{"compound": "zinc-blende GaP", "space_group": "F-43m", "system": "Pt on Ga's site", "method": "HSE06 hybrid DFT", "minimum Pt–P interatomic distance in charge state -2 [Å]": 2.31, "off-center displacement of Pt (charge state -2) [Å]": 0.08, "minimum Pt–P interatomic distance in charge state -3 [Å]": 2.27, "off-center displacement of Pt (charge state -3) [Å]": 0.02}